Task: estimate the scalar-relativistic PBE0 result for the He–Bi pair (neutral atoms, isolated) (lowest-lying state found, measured from the free-atom dissociation limit) (remark: not checked against measurements).
Answer: interaction energy (0.1 Å apart) 10044.7 eV, interaction energy (0.125 Å apart) 6830.3 eV, interaction energy (0.15 Å apart) 4853.5 eV, interaction energy (0.2 Å apart) 2709.8 eV, interaction energy (0.25 Å apart) 1686.4 eV and interaction energy (0.3 Å apart) 1124.8 eV

Task: estimate the PBEsol on r2SCAN geometries result for the anti-phase boundary on the (001) plane in Cu3 Pd1 (Pm-3m, cubic) (one half-crystal displaced by 1/2[110] relative to the other) (remark: the same calculation in r2SCAN missed its lab check).
Answer: fault energy -39.2 mJ/m²

Q: What does r2SCAN+rVV10//rev-vdW-DF2 give for CH3NHCH adsorbed on Ni(111) (remark: the same calculation in rev-vdW-DF2 missed its lab check)?
A: The formation energy (against CH4(g), NH3(g) and H2(g)) is 2.00 eV.

Task: estimate the HSE06 ΔSCF on r2SCAN geometries result for an O atom (neighbours Ga at 1.89 Å (which has 4 O), In at 2.14 Å (6 O), Ga at 2.18 Å (5 O), In at 2.37 Å (6 O); 2.63 Å from the defect) at interstitial H (charge -1; as H on metal; nearest metals Ga at 1.8 Å, In at 2.0 Å, In at 2.7 Å, In at 3.1 Å and In at 3.4 Å) in amorphous In-Ga oxide (In:Ga = 1:1) (remark: not checked against measurements; a learned potential made the glass; usually not the lowest form at this charge; includes a lasting rearrangement of the glass; without the cell's charged background, about 0.2 eV higher per unit of positive charge).
Answer: core-level O 1s binding-energy shift (relative to its element's mean in the defect-free film) -0.29 eV

Task: estimate the r2SCAN-D4//ωB97X-D3(BJ) result for the gas-phase dissociative ionization e⁻ + GaCl2(StBu) → GaCl2⁺ + StBu + 2 e⁻ (remark: not checked against measurements).
Answer: thermochemical threshold energy at 0 K 11.51 eV

Q: What does r2SCAN+rVV10 give for 4H-BaCeO3 (unstressed P31c structure) (remark: not checked against measurements; the 4H hexagonal cell's phonons weren't tested)?
A: The shortest lattice constant is 6.338 Å, the middle lattice constant is 6.338 Å, the longest lattice constant is 10.774 Å, the volume per formula unit is 93.69 Å³ and the largest displacement from an ideal site is 1.00 Å.

Task: estimate the RPBE on rescaled r2SCAN geometries result for a freestanding 0.62 nm thick membrane with (111) surface orientation, made of nickel disilicide (Fm-3m, cubic) (6-atomic-layer slab, both surfaces Si-terminated, unrelaxed spacing of 0.78 Å to the subsurface Ni layer, ordered H adlayer (8 atoms/nm²) on the top surface, T = 300 K, transport along [1-21]) (remark: not checked against measurements).
Answer: ballistic conductance per width 4.56 G₀/nm, ballistic conductance per cross-sectional area 0.559 ×10¹⁵ S/m², ratio to the bulk's ballistic conductance per area 0.902, ratio to the bulk's conductivity (at the same constant relaxation time) 0.729 and share of the ballistic conductance in the majority spin channel 35 %

Q: What does PBEsol + non-self-consistent spin-orbit coupling on rescaled r2SCAN geometries give for a freestanding 0.42 nm thick membrane with (110) surface orientation, made of Al1 Ir1 (Pm-3m, cubic) (d = 2 ML, current parallel to [001], T = 300 K) (remark: not checked against measurements)?
A: The ballistic conductance per width (Fermi level shifted by -0.2 eV) is 5.29 G₀/nm, the ballistic conductance per width (Fermi level shifted by -0.1 eV) is 5.75 G₀/nm, the ballistic conductance per width (Fermi level shifted by +0.1 eV) is 4.94 G₀/nm and the ballistic conductance per width (Fermi level shifted by +0.2 eV) is 4.81 G₀/nm.

Q: What does rev-vdW-DF2//r2SCAN+rVV10 give for RuO4 adsorbed on a full inhibitor layer of ethanol (bound by EtOH → C2H5O* + ½ H2; 4.7 per nm²) on pristine Cu(111) (slab cell with a surface area of 1.48 nm²) (remark: not checked against measurements; the inhibitors move aside, over an unknown barrier)?
A: The molecular adsorption energy (negative if bound) is -2.31 eV.

Task: estimate the rev-vdW-DF2//r2SCAN+rVV10 result for HI adsorbed at the fluorinated (-111) face of monoclinic HfO2, 18.3 F per square nanometre (molecular adsorbate, areal density 0.76 nm⁻²) (remark: not checked against measurements; the surface is metastable, as it has a lower form; a bond of the surface opens).
Answer: adsorption energy (negative if bound) -0.29 eV

Task: estimate the RPBE//r2SCAN+rVV10 result for the etch step *AlF3 + HF(g) → *AlF3-F + H (on 1 O) (HF splitting its H-F bond) on fluorinated α-Al2O3(1-102), with 8.2 terminal F and 8.2 bridging F per nm² (1.22 nm² slab model) (remark: not checked against measurements; a surface atom is also pulled from its site; other bonds change too; the product isn't quite the equation's; the surface is metastable, as it has a lower form).
Answer: reaction energy (from the separated reactants to the product) -1.13 eV

Q: What does harmonic transition-state theory on rev-vdW-DF2 give for SiHOH* → SiOH* + H* on W(110) (remark: this method missed its lab check on barriers)?
A: The log10 of the forward rate constant in s⁻¹ (200 °C) is 12.9, the log10 of the forward rate constant in s⁻¹ (300 °C) is 12.9, the log10 of the forward rate constant in s⁻¹ (400 °C) is 12.9 and the log10 of the backward rate constant in s⁻¹ (300 °C, per site at unit coverages) is 9.3.

Q: What does r2SCAN+rVV10 give for a surface O atom (bonded to 3 La; level with the surface's top heavy atom; one of 9 alike) of clean h-La2O3(0001) surface?
A: The bond length O-La is 2.35 Å.

Task: estimate the r2SCAN+rVV10 result for HCl adsorbed on fluorinated β-Ga2O3(010), with 2.9 terminal F and 8.7 bridging F per nm² (coverage 0.73 per nm², intact) (remark: not checked against measurements; partly dissociated, with a bond stretched by over 18%; the surface is metastable, as it has a lower form).
Answer: adsorption energy (negative if bound) -1.05 eV

Q: What does ωB97M-V//PBE0-D3(BJ) give for the gas-phase reaction Al(iPr-amd)(CH3)2 → Al(CH3)3 + CH3CH(CH3)NCNCH(CH3)CH3 (iPr-amd: N,N'-diisopropylacetamidinate) (remark: not checked against measurements)?
A: The reaction enthalpy at 298 K is 270.4 kJ/mol.

Task: estimate the transition-state theory on RPBE//r2SCAN+rVV10 result for the reaction SiH2Cl* → SiHCl* + H* (decomposition of an adsorbed fragment; the group's H moves to a surface Si atom that is three or more bonds from its site, and its Si atom bonds to a surface Si atom that is two bonds from its site) at the two atoms of one dimer (Si-SiH2Cl and Si-Cl) on otherwise bare Si(001)-(2×1) strained +3.0% in plane (lateral cell area of 2.51 nm²) (remark: r2SCAN+rVV10 missed its lab check on barriers; a bare dimer is flat rather than buckled in some state; a lower path may exist; on this stretched face a flat dimer may be lower).
Answer: log10 of the rate constant of crossing the barrier in s⁻¹ (400 °C) 3.4, log10 of the rate constant of crossing the barrier in s⁻¹ (600 °C) 5.6, log10 of the rate constant of crossing the barrier in s⁻¹ (800 °C) 7.1 and log10 of the rate constant of crossing the barrier in s⁻¹ (1000 °C) 8.0

Q: What does r2SCAN+rVV10 give for layered hexagonal (held flat) GaN with Sc on 33.3% of the cation sites (clamped to the wurtzite phase's (0001) plane at -3% biaxial strain, one quasi-random Ga32Sc16N48 cell)?
A: The effective coordination number of Ga is 3.2, the mean bond length of Ga is 1.853 Å, the effective coordination number of Sc is 3.9, the mean bond length of Sc is 2.052 Å, the effective coordination number of N is 3.2 and the mean bond length of N is 1.901 Å.

Task: estimate the DFT (PBEsol) result for B-doped wurtzite Ga0.75Sc0.25N with B on 2.08% of cation sites (fully relaxed Ga35Sc12BN48 supercell, one special quasi-random structure) (remark: the same calculation in r2SCAN+rVV10 missed its lab check).
Answer: optical permittivity perpendicular to c 6.18 and optical permittivity along c 6.39

Task: estimate the HSE06+D3(BJ)//r2SCAN+rVV10 result for monolayer MoS2 under 1.5% of biaxial tension (remark: a thin slab's edges, which may be those of its other face).
Answer: valence band maximum relative to the vacuum level -6.31 eV and conduction band minimum relative to the vacuum level -4.50 eV

Task: estimate the HSE06 on r2SCAN geometries result for an O atom (bonded to 3 Ga at 1.88 to 2.04 Å) in amorphous InGaZnO4 with a low mass density of 4.75 g cm⁻³ (melt-quench model no. 7, without defects) (remark: such values missed their lab check; a learned potential made the glass).
Answer: quadrupole coupling C_Q of ¹⁷O 5.94 MHz

Q: What does LAK on r2SCAN geometries give for an H atom (neighbours Ga at 1.67 Å (which has 4 O), Zn at 1.74 Å (4 O); nearest O at 2.39 and 2.41 Å) at interstitial H (charge -1; as H on metal; nearest metals Ga at 1.7 Å, Zn at 1.7 Å, Ga at 2.5 Å, Zn at 2.7 Å and Ga at 3.0 Å) in amorphous multicomponent oxide with In, Ga and Zn cations in a mole ratio of 1:2:1 (remark: such values missed their lab check, which had only other elements; a learned potential made the glass; usually not the lowest form at this charge; includes a lasting rearrangement of the glass)?
A: The quadrupole coupling C_Q of ²H is 0.053 MHz and the field-gradient asymmetry η is 0.57.

Task: estimate the r2SCAN on r2SCAN+rVV10 geometries result for a free-standing (111) film of 2 cation layers cut from monoclinic (P21/c) ZrO2 (with 4 H2O taken up on each face per 49 Å² cell) (remark: not checked against measurements).
Answer: energy relative to the bulk monoclinic (P21/c) phase and free H2O at 0 K -150.9 meV per cation

Q: What does r2SCAN+rVV10 give for one CH4 molecule in amorphous SiO2 of low density (at one cell's bottleneck, in a ring of 9 Si and 9 O atoms, centred 2.6 Å from the nearest atom of the undisturbed glass, closest contact H to O 2.38 Å, at the transition state) (remark: the glass is a bond-switching model)?
A: The harmonic wavenumber of the guest with the glass held still (7th highest mode) is 1340 cm-1, the harmonic wavenumber of the guest with the glass held still (8th highest mode) is 1310 cm-1, the harmonic wavenumber of the guest with the glass held still (9th highest mode) is 1310 cm-1, the harmonic wavenumber of the guest with the glass held still (10th highest mode) is 310 cm-1, the harmonic wavenumber of the guest with the glass held still (11th highest mode) is 280 cm-1 and the harmonic wavenumber of the guest with the glass held still (12th highest mode) is 230 cm-1.

Q: What does r2SCAN-D4/SMD//B3LYP-D4 give for the aqueous-phase reaction of Sc(OH)2(OSc(OH)2(H2O))(H2O) with HCl to give ScCl(OH)2(H2O) and Sc(OH)3(H2O) (un-ionized molecules at 1 M in pure water, without explicit solvation) (remark: checked against only a few measurements)?
A: The Gibbs energy of reaction at 25 °C is -31.9 kJ/mol.

Q: What does r2SCAN+rVV10 give for an inhibitor layer of butylphosphonic acid (bound by BuPO3H2 → PC4H10O3* + ½ H2) on pristine Ru(0001) (slab cell with a surface area of 1.57 nm²) (remark: this method missed its lab check on layers' densities and losses)?
A: The reaction energy per added molecule (from 3.8 to 4.4 per nm²) is -2.45 eV, the reaction energy per added molecule (from 4.4 to 5.1 per nm²) is -1.81 eV, the reaction energy per added molecule (from 5.1 to 5.7 per nm²) is -1.14 eV and the reaction energy per added molecule (from 5.7 to 6.3 per nm²) is 3.15 eV.

Q: What does HSE06 on r2SCAN geometries give for an O atom (bonded to 2 In, 1 Ga and 1 Zn; 3.90 Å from the defect) at interstitial H (charge +1; as a hydroxyl; nearest metals In at 2.5 Å, In at 2.6 Å, In at 2.7 Å, In at 2.9 Å and In at 3.1 Å) in amorphous In-Ga-Zn oxide (In:Ga:Zn = 10:1:1) (remark: such values missed their lab check; a learned potential made the glass; includes a lasting rearrangement of the glass)?
A: The quadrupole coupling C_Q of ¹⁷O is 2.76 MHz.

Task: estimate the r2SCAN+rVV10 result for GaN in the NaCl (B1) structure containing 25% erbium on the metal sites (fully relaxed Ga36Er12N48 supercell, one special quasi-random structure) (remark: this method missed its lab check).
Answer: energy relative to the wurtzite phase 526.5 meV per formula unit

Q: What does ωB97M-V//ωB97X-D3(BJ) give for gas-phase S⁺ formation via e⁻ + CrS → Cr + S⁺ + 2e⁻ (remark: not checked against measurements; spin-contaminated)?
A: The thermochemical threshold energy at 0 K is 13.49 eV.

Task: estimate the ωB97M-V without VV10//ωB97X-D3(BJ) result for gaseous Ru(chd)(CO)2 (name: dicarbonyl(1,3-cyclohexadiene)ruthenium) (remark: not checked against measurements).
Answer: mean static electronic polarizability 19.5 Å³

Q: What does ωB97M-V//ωB97X-D3(BJ) give for gaseous NHF⁻ (in loosely held pieces, anion of: fluorohydridonitrogen)?
A: The ground-state spin multiplicity is 3.

Task: estimate the scalar-relativistic MP2 result for the Al–Te pair (neutral atoms, isolated) (lowest electronic state found, head-on collision, vs. center-of-mass energy) (remark: not checked against measurements; less sure, as one determinant describes the pair poorly).
Answer: distance of closest approach (at 1000 eV) 0.545 Å

Task: estimate the DFT (r2SCAN) result for a-InSbO_x (In:Sb = 5:1) (remark: a learned potential made the glass; not checked against measurements).
Answer: share of O atoms with coordination number 2 2 %, share of O atoms with coordination number 3 58 %, share of O atoms with coordination number 4 39 % and share of O atoms with coordination number 5 0 %